Relaxed structures from a DFT study of an ordered monolayer of the carboxylic acid C9H18O2 (R-COOH → RCOO* + ½ H2, R = octyl) on bare Rh(111)

They can include metastable forms, forms that only their symmetry keeps from distorting, and reference structures, such as a clean host or a free molecule. Many lattices were held, and may come from another functional. Learned potentials proposed many of the starting structures, and made any amorphous part.

A slab (9 C, 17 H, 2 O and 12 Rh atoms), relaxed in rev-vdW-DF2 with the first 6 atoms held:
40
Lattice="0 4.6394 0 -4.0178 -2.3197 0 0 0 36" pbc="T T F"
Rh -1.339 -0.773 1
Rh -2.679 1.546 1
Rh 0 1.546 1
Rh -2.679 -1.547 3.187
Rh -1.339 0.773 3.187
Rh 0 3.093 3.187
Rh -2.674 -0.008 5.356
Rh -1.328 2.313 5.378
Rh -0.004 4.632 5.378
Rh -2.674 1.53 7.476
Rh -4.007 -0.781 7.578
Rh -1.34 3.86 7.579
O -3.81 -0.928 9.646
O -1.534 3.712 9.646
C -2.672 -1.12 10.194
C -2.672 2.962 11.601
H -3.565 2.32 11.691
H -1.776 2.325 11.693
H -3.568 0.024 12.613
H -1.795 0.037 12.612
C -2.677 -0.623 12.716
C -2.672 -1.295 14.089
H -3.546 -1.974 14.161
H -1.781 2.69 14.165
H -3.583 0.314 15.225
H -1.815 0.346 15.22
C -2.687 -0.335 15.278
C -2.669 -1.077 16.616
H -3.538 -1.764 16.662
H -1.773 2.911 16.654
C -2.679 -0.169 17.844
H -3.576 0.482 17.819
H -1.809 0.517 17.806
H -3.522 -1.636 19.189
C -2.653 -0.951 19.158
H -1.759 3.036 19.169
C -2.655 -0.06 20.399
H -3.556 0.575 20.432
H -1.779 0.611 20.408
H -2.631 -0.655 21.325

A slab (9 C, 17 H, 2 O and 12 Rh atoms), relaxed in rev-vdW-DF2 with the first 6 atoms held:
40
Lattice="0 4.6394 0 -4.0178 -2.3197 0 0 0 36" pbc="T T F"
Rh -1.339 -0.773 1
Rh -2.679 1.546 1
Rh 0 1.546 1
Rh -2.679 -1.547 3.187
Rh -1.339 0.773 3.187
Rh 0 3.093 3.187
Rh -2.675 -0.011 5.38
Rh -4.01 2.316 5.352
Rh -1.326 2.321 5.38
Rh -2.672 1.544 7.475
Rh -1.336 -0.769 7.571
Rh -0.001 1.545 7.588
O -1.161 -0.657 9.628
O -0.011 1.307 9.669
C -0.455 0.24 10.205
H -3.152 1.652 11.539
C -0.066 4.567 11.631
H -0.823 3.88 12.042
H -3.076 -0.552 12.149
C -3.85 -1.215 12.571
H -0.755 1.709 12.645
H -2.516 2.325 13.869
C -3.447 -1.72 13.957
H -0.198 -0.112 14.314
H -2.435 0.043 14.721
C -3.249 -0.644 15.022
H -0.144 2.299 15.095
H -2.021 2.769 16.312
C -2.937 -1.252 16.39
H -3.747 -1.957 16.661
H -1.938 0.46 17.269
C -2.763 -0.236 17.517
H -3.673 0.391 17.592
H -1.561 3.142 18.794
C -2.488 -0.898 18.868
H -3.295 -1.622 19.085
H -1.57 0.832 19.835
C -2.368 0.095 20.023
H -3.308 0.656 20.162
H -2.14 -0.413 20.973

A slab (9 C, 17 H, 2 O and 12 Rh atoms), relaxed in rev-vdW-DF2 with the first 6 atoms held:
40
Lattice="0 4.6394 0 -4.0178 -2.3197 0 0 0 36" pbc="T T F"
Rh -1.339 -0.773 1
Rh -2.679 1.546 1
Rh 0 1.546 1
Rh -2.679 -1.547 3.187
Rh -1.339 0.773 3.187
Rh 0 3.093 3.187
Rh -2.667 0.002 5.38
Rh -4.014 2.32 5.353
Rh -1.347 2.318 5.381
Rh -4.013 -0.777 7.477
Rh -2.677 1.539 7.592
Rh -1.331 3.856 7.568
O -1.155 3.933 9.624
O -2.896 1.635 9.674
C -0.027 4.081 10.21
H -0.139 0.999 11.594
C -0.115 4.531 11.65
H -1.102 -0.412 12.032
H -2.046 2.103 12.213
H -2.989 0.669 12.645
C -3.025 1.774 12.601
H -3.312 -1.195 13.944
C -3.283 2.338 13.999
H -0.28 4.353 14.322
H -1.27 2.272 14.82
H -2.226 0.813 15.116
C -2.287 1.918 15.079
H -2.759 -1.083 16.412
C -2.696 2.451 16.454
H -3.726 2.105 16.67
H -0.765 2.437 17.454
H -1.688 0.939 17.637
C -1.789 2.043 17.614
H -2.432 -1.008 18.933
C -2.325 2.53 18.961
H -3.35 2.137 19.098
H -0.441 2.545 20.068
H -1.36 1.031 20.222
C -1.459 2.128 20.154
H -1.889 2.484 21.103

A slab (18 C, 34 H, 4 O and 28 Rh atoms), relaxed in rev-vdW-DF2 with the first 14 atoms held:
84
Lattice="-6.6964 -6.9591 0 4.0178 -2.3197 0 0 0 36" pbc="T T F"
Rh -2.678 -7.732 1
Rh -4.018 -5.413 1
Rh -1.339 -5.413 1
Rh -2.679 -3.093 1
Rh 0 -3.093 1
Rh 2.679 -3.093 1
Rh 1.339 -0.773 1
Rh -5.357 -6.186 3.187
Rh -2.678 -6.186 3.187
Rh 0 -6.186 3.187
Rh -1.339 -3.866 3.187
Rh 1.339 -3.866 3.187
Rh 0 -1.546 3.187
Rh 2.679 -1.546 3.187
Rh -0.001 -0.002 5.349
Rh -4.025 -6.951 5.389
Rh -1.337 -6.958 5.353
Rh -2.678 -4.641 5.362
Rh 0.002 -4.63 5.382
Rh -1.35 -2.331 5.383
Rh 1.339 -2.32 5.357
Rh -2.685 -7.728 7.501
Rh -1.354 -5.416 7.484
Rh 2.674 -3.077 7.478
Rh -5.359 -7.727 7.57
Rh -4.025 -5.409 7.595
Rh -2.695 -3.098 7.603
Rh -0.002 -3.079 7.578
O 0.013 -2.838 9.638
O 1.17 -0.876 9.626
O -3.997 -5.232 9.666
O -2.869 -3.255 9.693
C 0.486 -1.793 10.196
C -3.476 -4.223 10.258
H 3.239 -1.995 11.386
C 0.185 -1.599 11.662
H -5.782 -6.533 11.85
H -0.511 -4.574 11.84
C -3.611 -4.205 11.771
H -0.709 -2.197 11.893
H -4.488 -4.824 12.022
C -0.016 -0.132 12.046
H -2.733 -4.734 12.192
H 1.204 -4.559 12.21
H 1.016 -2.035 12.248
C 0.274 -5.129 12.384
H -4.099 -7.364 13.327
C 3.585 -2.328 13.508
H 2.663 -2.919 13.675
H -2.416 -7.269 13.85
C -0.053 -5.18 13.88
C -3.348 -7.853 13.976
H -0.982 -5.763 14.029
H -1.01 -3.242 13.958
H 0.333 -0.479 14.153
H -3.28 -3.417 14.419
H 0.697 -3.212 14.397
C -0.234 -3.799 14.515
H -4.784 -5.866 15.329
C -3.8 -7.794 15.434
H 1.968 -1.428 15.546
H -3.106 -5.793 15.869
C -4.038 -6.383 15.964
C -0.617 -3.839 15.995
H -1.57 -1.895 16.013
H -3.05 -8.302 16.071
H -1.55 -4.423 16.115
H 0.12 -1.869 16.514
H 0.155 -4.389 16.567
C -0.817 -2.451 16.606
H -1.442 -6.724 17.349
C -4.508 -6.368 17.42
H -5.442 -6.953 17.499
H -3.769 -6.898 18.049
C -4.731 -4.958 17.963
H -3.791 -4.383 17.952
H 1.852 -2.819 18.073
C -1.251 -2.481 18.072
H -2.194 -3.051 18.157
C 2.573 -3.406 18.667
H -0.506 -3.043 18.665
H -0.498 -0.523 18.683
H -1.084 -7.291 19
H 2.197 -3.453 19.701

A slab (18 C, 34 H, 4 O and 28 Rh atoms), relaxed in rev-vdW-DF2 with the first 14 atoms held:
84
Lattice="-1.3393 6.9591 0 -5.3571 -4.6394 0 0 0 36" pbc="T T F"
Rh -5.357 -3.093 1
Rh -4.018 -0.773 1
Rh -1.339 -0.773 1
Rh -5.357 1.546 1
Rh -2.679 1.546 1
Rh -4.018 3.866 1
Rh -1.339 3.866 1
Rh -5.357 -1.546 3.187
Rh -2.679 -1.546 3.187
Rh -4.018 0.773 3.187
Rh -1.339 0.773 3.187
Rh -5.357 3.093 3.187
Rh -2.679 3.093 3.187
Rh -1.339 5.413 3.187
Rh -5.354 0 5.348
Rh -4.015 -2.328 5.357
Rh -2.668 0.002 5.37
Rh -4.019 2.328 5.394
Rh -1.355 2.305 5.371
Rh -2.68 4.636 5.356
Rh -1.336 6.942 5.384
Rh -5.362 -3.083 7.507
Rh -4.04 -0.793 7.486
Rh -1.315 3.843 7.486
Rh -1.334 -0.774 7.552
Rh -5.354 1.536 7.575
Rh -2.679 1.543 7.608
Rh -4.021 3.89 7.586
O -1.277 -0.951 9.59
O -5.209 1.456 9.638
O -2.938 1.38 9.682
O -3.815 4.078 9.669
C -4.084 1.427 10.243
C -3.036 4.958 10.177
H -5.91 -0.668 11.077
H -1.786 2.716 11.146
C -1.441 3.637 11.643
C -2.532 4.722 11.576
C -4.136 1.426 11.762
H -3.533 -0.623 12.031
H -2.199 0.523 11.991
H -2.14 5.673 11.966
H -5.185 1.286 12.066
H -3.843 2.436 12.095
H -3.383 4.418 12.207
C -3.217 0.374 12.387
H -4.504 -2.205 12.862
H -0.49 1.298 12.891
C -1.095 3.369 13.107
C -5.469 -2.414 13.36
H -6.061 -0.343 13.569
H -2.033 3.155 13.656
C -3.198 0.39 13.921
H -2.601 -1.672 14.126
H -1.257 -0.539 14.097
H -4.222 0.251 14.312
H -2.879 1.387 14.277
C -2.275 -0.686 14.501
H -5.98 2.245 14.762
H -4.637 3.384 14.755
C -5.252 -2.635 14.857
C -5.628 3.193 15.212
H -4.89 -1.695 15.313
H -0.873 1.807 15.335
C -2.189 -0.757 16.028
H -2.911 4.129 16.064
H -1.575 5.271 16.06
H -1.853 0.214 16.437
H -3.194 -0.929 16.456
C -2.578 5.093 16.492
H -4.842 0.929 16.7
H -3.5 2.082 16.694
C -5.469 3.017 16.723
C -4.505 1.897 17.104
H -5.12 -4.134 17.17
H -3.787 -2.989 17.163
H -1.829 2.86 18.049
C -2.457 4.954 18.01
H -5.839 -0.622 18.054
H -4.409 1.79 18.196
C -1.499 3.837 18.436
H -3.457 4.768 18.442
H -2.119 5.915 18.441
H -1.435 3.758 19.532

A slab (18 C, 34 H, 4 O and 28 Rh atoms), relaxed in rev-vdW-DF2 with the first 14 atoms held:
84
Lattice="-6.6964 -6.9591 0 4.0178 -2.3197 0 0 0 36" pbc="T T F"
Rh -2.678 -7.732 1
Rh -4.018 -5.413 1
Rh -1.339 -5.413 1
Rh -2.679 -3.093 1
Rh 0 -3.093 1
Rh 2.679 -3.093 1
Rh 1.339 -0.773 1
Rh -5.357 -6.186 3.187
Rh -2.678 -6.186 3.187
Rh 0 -6.186 3.187
Rh -1.339 -3.866 3.187
Rh 1.339 -3.866 3.187
Rh 0 -1.546 3.187
Rh 2.679 -1.546 3.187
Rh -1.344 -6.969 5.381
Rh -4.012 -6.947 5.386
Rh -2.674 -4.64 5.358
Rh 0.003 -4.642 5.352
Rh -1.346 -2.313 5.39
Rh 1.342 -2.318 5.35
Rh 0.001 -0.002 5.359
Rh -1.339 -5.401 7.48
Rh -0.006 -3.091 7.501
Rh 1.323 -0.778 7.483
Rh -2.689 -7.744 7.583
Rh -4.02 -5.397 7.595
Rh -2.684 -3.086 7.58
Rh 2.668 -3.092 7.591
O -2.684 -3.276 9.643
O -2.822 -7.918 9.655
O -3.891 -5.207 9.674
O 2.585 -2.837 9.654
C -3.206 -4.284 10.228
C 3.116 -1.818 10.218
H -4.555 -7.592 11.629
C -3.945 -8.514 11.662
C -2.957 -4.42 11.717
H -2.35 -5.34 11.837
H -1.346 -2.983 11.806
H 2.111 -2.375 12.024
H -2.019 -7.638 12.065
H -3.924 -4.641 12.204
H 1.107 -4.658 12.3
C -2.261 -3.231 12.374
C -2.747 -8.285 12.588
H -6.257 -6.927 12.778
H -3.643 -6.676 13.714
C -1.918 -3.516 13.836
C -3.152 -7.647 13.916
H -1.279 -4.422 13.888
H -0.285 -2.101 13.978
H -3.917 -8.277 14.414
H -1.198 -6.833 14.357
H -2.842 -3.766 14.395
H 2.17 -3.78 14.512
C -1.204 -2.363 14.54
C -1.978 -7.432 14.869
H -5.527 -6.086 15.104
H -2.826 -5.749 15.928
H -0.199 -3.587 16.012
C -0.842 -2.684 15.99
C -2.376 -6.731 16.167
H 0.79 -1.272 16.176
H -1.764 -2.956 16.542
H -0.405 -5.965 16.634
H -3.173 -7.318 16.666
H 3.241 -2.962 16.707
C -0.135 -1.546 16.724
C -1.212 -6.535 17.138
H -4.794 -5.199 17.393
H -2.026 -4.815 18.159
H 0.881 -2.775 18.183
C 0.219 -1.888 18.172
H -4.859 -7.406 18.422
C -1.615 -5.807 18.42
H -0.7 -2.19 18.709
H -6.452 -6.801 18.931
H -2.441 -6.36 18.907
H 0.379 -5.095 18.949
C 0.893 -0.734 18.914
C -0.461 -5.643 19.409
H -4.095 -4.303 19.738
H 1.125 -1 19.957
H -0.772 -5.085 20.306

A slab (9 C, 17 H, 2 O and 16 Rh atoms), relaxed in rev-vdW-DF2 with the first 8 atoms held:
44
Lattice="-2.6785 -4.6394 0 4.0178 -2.3197 0 0 0 36" pbc="T T F"
Rh 1.339 -5.413 1
Rh 0 -3.093 1
Rh 2.679 -3.093 1
Rh 1.339 -0.773 1
Rh -1.339 -3.866 3.187
Rh 1.339 -3.866 3.187
Rh 0 -1.547 3.187
Rh 2.679 -1.547 3.187
Rh 0.008 -4.651 5.388
Rh -2.672 -4.64 5.364
Rh -1.34 -2.323 5.353
Rh 1.341 -2.313 5.364
Rh 0.022 -3.082 7.495
Rh 2.674 -3.104 7.492
Rh 1.357 -5.412 7.571
Rh 1.339 -0.779 7.589
O 1.523 -5.541 9.635
O -1.532 -5.289 9.674
C -2.063 -4.269 10.231
H 2.383 -2.644 11.389
C -2.267 -4.305 11.725
H -0.547 -1.601 11.967
H 1.585 -5.591 12.062
C 3.21 -2.854 12.094
H -1.357 -4.696 12.212
H 0.802 -3.484 13.238
C 2.743 -2.571 13.524
H 2.415 -1.516 13.587
C 1.609 -3.478 13.999
H 1.976 -4.52 14.068
H 3.6 -2.66 14.221
H -0.877 -4.056 15.096
C 1.025 -3.058 15.348
H 0.625 -2.029 15.268
C -0.072 -3.992 15.856
H 0.333 -5.017 15.953
H 1.837 -3.006 16.1
H -2.585 -4.589 16.943
H -1.088 -2.537 17.091
C -0.678 -3.559 17.192
C -1.771 -4.508 17.684
H 1.307 -0.883 17.845
H 0.124 -3.491 17.95
H -2.214 -4.166 18.632

A slab (9 C, 17 H, 2 O and 16 Rh atoms), relaxed in rev-vdW-DF2 with the first 8 atoms held:
44
Lattice="2.6785 4.6394 0 -5.3571 0 0 0 0 36" pbc="T T F"
Rh -2.679 1.546 1
Rh 0 1.546 1
Rh -1.339 3.866 1
Rh 1.339 3.866 1
Rh -4.018 0.773 3.187
Rh -1.339 0.773 3.187
Rh -2.679 3.093 3.187
Rh 0 3.093 3.187
Rh -2.68 0 5.399
Rh -1.35 2.314 5.36
Rh 1.331 2.315 5.367
Rh 2.667 4.633 5.363
Rh -0.015 1.538 7.492
Rh -1.339 3.867 7.502
Rh -2.678 1.552 7.592
Rh 1.342 3.866 7.602
O -2.922 1.632 9.652
O 1.284 3.599 9.67
C -3.694 2.494 10.196
H -4.004 0.029 11.308
H -0.022 2.185 11.395
C 1.075 2.153 11.549
C -3.875 0.788 12.101
H -2.796 0.785 12.344
H 1.298 2.974 12.254
H -0.415 0.401 13.053
H -1.734 2.906 13.115
C -4.699 0.402 13.329
C -1.646 3.677 13.906
H -4.593 1.174 14.116
H -0.578 3.683 14.201
H 1.79 3.256 14.809
H -2.206 1.137 14.931
C -2.5 3.275 15.109
C -2.119 1.922 15.707
H -2.424 4.056 15.89
H -1.049 1.938 15.997
H -4.029 1.513 16.634
H 0.022 4.015 16.759
C -2.961 1.531 16.922
C -2.563 0.178 17.51
H -2.87 2.316 17.695
H -1.514 0.188 17.85
H -0.513 4.545 18.373

A slab (9 C, 17 H, 2 O and 16 Rh atoms), relaxed in rev-vdW-DF2 with the first 8 atoms held:
44
Lattice="-2.6785 -4.6394 0 4.0178 -2.3197 0 0 0 36" pbc="T T F"
Rh 1.339 -5.413 1
Rh 0 -3.093 1
Rh 2.679 -3.093 1
Rh 1.339 -0.773 1
Rh -1.339 -3.866 3.187
Rh 1.339 -3.866 3.187
Rh 0 -1.547 3.187
Rh 2.679 -1.547 3.187
Rh 0.013 -4.646 5.363
Rh -1.323 -2.326 5.358
Rh 1.34 -2.32 5.395
Rh 0.013 -0.009 5.356
Rh 1.351 -5.419 7.48
Rh 2.688 -3.098 7.498
Rh -0.001 -3.095 7.598
Rh 1.338 -0.772 7.585
O -1.126 -5.313 9.648
O 0.04 -3.357 9.668
C -0.394 -4.431 10.211
H 2.892 -2.193 11.351
C 0.043 -4.698 11.638
H 1.117 -4.439 11.684
H 1.396 -1.696 12.139
C 2.482 -1.495 12.105
H -0.466 -3.97 12.299
H -0.849 -1.599 13.188
H 1.536 -6.251 13.396
C 0.444 -6.416 13.464
C 2.858 -3.195 13.968
H 1.767 -3.341 14.1
H 0.078 -5.686 14.214
H -0.47 -3.355 15.028
H 0.651 -1.09 15.132
C -0.441 -1.204 15.277
C -0.741 -2.608 15.802
H 2.186 -5.038 15.955
H 3.297 -2.779 16.047
H -0.095 -5.115 16.875
H 1.081 -2.855 16.94
C -0.009 -2.946 17.102
C -0.339 -4.344 17.625
H -1.414 -4.438 17.854
H -0.265 -2.192 17.869
H 0.222 -4.58 18.542
